## SiMe3Cl adsorbed on bare rutile SnO2(110), not dissociated, surface concentration 0.78E14 cm-2
r²SCAN+rVV10 results
remark: at best metastable, as a reacted form is lower in r2SCAN+rVV10
shortest Cl(adsorbate)-Sn(surface) bond length: 2.69 Å
maximum change in Si–Cl bond length upon adsorption: 0.071 Å
maximum change in Si–C bond length upon adsorption: -0.017 Å